DFT results

formula, symmetry, system, method, remark, result
ordered YSc₀.₅In₀.₅N₂, "P2/m, monoclinic", "(001)-plane biaxial strain: -2.4%, cell clamped out of plane", GGA-PBEsol, -, average nearest-neighbor distance ⟨dNN⟩ 2.291 Å; shortest N nearest-neighbour distance 2.263 Å; maximum first-shell N–neighbour separation r_max 2.386 Å
rock-salt tin monoselenide, -, "uniaxial strain ∥ [001]: +1.5%, transverse dimensions constant", GGA-PBEsol, -, average nearest-neighbor distance ⟨dNN⟩ 2.969 Å; shortest Sn nearest-neighbour distance 2.969 Å; maximum first-shell Sn–neighbour separation r_max 3.013 Å
Ti₂Ru₃Al₃, "P-4m2, tetragonal", "(100)-plane biaxial strain: +1.6%, cell clamped out of plane", GGA-PBE, -, average nearest-neighbor distance ⟨dNN⟩ 2.684 Å; shortest Ti nearest-neighbour distance 2.662 Å; maximum first-shell Ti–neighbour separation r_max 2.986 Å
GeSi₂O₆, "C222, orthorhombic", "uniaxial strain ∥ [010]: +1.5%, transverse dimensions constant", GGA-PBE, -, average nearest-neighbor distance ⟨dNN⟩ 1.652 Å; shortest O nearest-neighbour distance 1.634 Å; maximum first-shell O–neighbour separation r_max 1.765 Å
CrO₃ (chromium trioxide), "Ama2, orthorhombic", [100] axis strained uniaxially by +3%, r2SCAN+D3(BJ), doubtful, average nearest-neighbor distance ⟨dNN⟩ 1.629 Å; shortest Cr nearest-neighbour distance 1.584 Å
TiSnS₄, -, 2D slab, GGA-PBE, -, average nearest-neighbor distance ⟨dNN⟩ 2.485 Å; distance between the outermost atomic planes 2.905 Å; lattice parameter a 3.549 Å; lattice parameter b 6.295 Å; average distance from the Ti site to its 6 nearest neighbors 2.470 Å
TlInAsBr, "Fmmm, orthorhombic", "(100)-plane biaxial strain: +2%, cell clamped out of plane", GGA-PBEsol, -, average nearest-neighbor distance ⟨dNN⟩ 2.862 Å; shortest As nearest-neighbour distance 2.648 Å; maximum first-shell As–neighbour separation r_max 2.648 Å
HfMoSe₃Te, "P3m1, trigonal", strained +1.12% in shear between [11-20] and [0001], r2SCAN+rVV10, -, average nearest-neighbor distance ⟨dNN⟩ 2.638 Å; shortest Te nearest-neighbour distance 2.874 Å; maximum first-shell Te–neighbour separation r_max 2.878 Å
rutile vanadium dioxide, -, "(001)-plane biaxial strain: +2.4%, cell clamped out of plane", GGA-PBE, -, average nearest-neighbor distance ⟨dNN⟩ 1.932 Å; shortest O nearest-neighbour distance 1.932 Å; maximum first-shell O–neighbour separation r_max 2.010 Å
PdPt2, P-3m1, on the lattice of PdNi2, GGA-PBEsol, -, average nearest-neighbor distance ⟨dNN⟩ 2.526 Å; average distance from the Pt site to its 12 nearest neighbors 2.574 Å
SrPbZrTiO₆, "P4mm, tetragonal", at the lattice parameters of BaPbZrTiO₆, GGA-PBEsol, -, average nearest-neighbor distance ⟨dNN⟩ 2.090 Å; average distance from the Sr site to its 12 nearest neighbors 2.839 Å
Pd4AuAgSn4, Pm, +4.5% shear strain between [100] and [010], r²SCAN, -, average nearest-neighbor distance ⟨dNN⟩ 2.705 Å; shortest Sn nearest-neighbour distance 2.629 Å; maximum first-shell Sn–neighbour separation r_max 3.123 Å
AsSbSeTe₂, -, "2D slab, in-plane εxx = εyy = +6%", GGA-PBE, -, average nearest-neighbor distance ⟨dNN⟩ 2.969 Å; distance between the outermost atomic planes 6.486 Å; shortest Sb nearest-neighbour distance 3.035 Å; maximum first-shell Sb–neighbour separation r_max 3.049 Å
La₂In₂N₃F₃, "Pm, monoclinic", at the lattice parameters of La₂Y₂N₃F₃, r²SCAN, -, average nearest-neighbor distance ⟨dNN⟩ 2.279 Å; average first-shell bond length around the In site 2.495 Å
Li2Cd2NP, R3m, +4.5% shear strain between [0001] and [11-20], GGA-PBEsol, -, average nearest-neighbor distance ⟨dNN⟩ 2.305 Å; shortest Cd nearest-neighbour distance 2.302 Å; maximum first-shell Cd–neighbour separation r_max 2.844 Å
KCd₄P₃, "R-3m, rhombohedral", "(0001)-plane biaxial strain: +3%, cell clamped out of plane", GGA-PBEsol, -, average nearest-neighbor distance ⟨dNN⟩ 2.709 Å; shortest Cd nearest-neighbour distance 2.558 Å; maximum first-shell Cd–neighbour separation r_max 2.777 Å